We ran DFT (LDA) on the Ca1 Hf1 Rb2 Se4(010) surface in C2/m, #12 (10.1 Å film) and found that its theoretical band gap is 0.20 eV.